DFT results

Formula & Space group & System & Theory & Result \\
\hline
GaMnV & I4mm, No. 107 & Va$_{\mathrm{Ga}}^{0}$ center, supercell size: 27 atoms & PBEsol & density of states within about 0.4 eV of the Fermi level 0.809 states/eV per atom \\
La2NiGa6 & Fm-3m & (111) surface, 10.2 Å film & HSE06 & work function 3.82 eV \\
Zn$_{3}$Mg$_{2}$S$_{4}$O & C2, No. 5 & - & r²SCANh & calculated band gap 3.38 eV \\
Al$_{2}$Pt$_{5}$Y & Fmmm, No. 69 & - & r2SCAN & volume 15.8 Å³/atom \\
HgCd$_{6}$Se$_{7}$ & R3m, No. 160 & Zn$_{\mathrm{Cd}}$ center (site 4 of 6), substitution level 1/18 & PET-OMAD-S (machine-learned potential) & substitution energy -0.13 eV \\
VBa$_{2}$O$_{4}$ & P2$_{1}$/c, No. 14 & - & r2SCAN & energy of formation -2.99 eV/atom \\
AuLa$_{2}$P$_{2}$O (1 1 0) surface & C2/m, No. 12 & 11.9 Å thick film & HSE06 & calculated band gap 0.83 eV \\
Co$_{5}$MnTi$_{4}$ (1 1 0) surface & P4/mmm, No. 123 & 6.2 Å thick film & PBEsol & mean distance to the nearest neighbour 2.433 Å; distance between the film's outermost nuclei 4.300 Å; shortest distance between two atoms 2.335 Å \\
YRhGa & Pnma & (010) surface, 8.5 Å film & HSE06 & calculated band gap 0.00 eV \\
D024 Pd$_{3}$Zr & - & - & HISS & calculated band gap 0.00 eV \\
ScLa$_{2}$ (10-10) surface & R32, No. 155 & 5.3 Å thick film & LDA & work function 3.23 eV \\
Fe3Al2Si & P63/mmc & - & OFR2 & density of states within about 0.4 eV of the Fermi level 0.479 states/eV per atom; spin polarisation near the Fermi level -43.18 %; largest spin moment on one atom 1.579 μB \\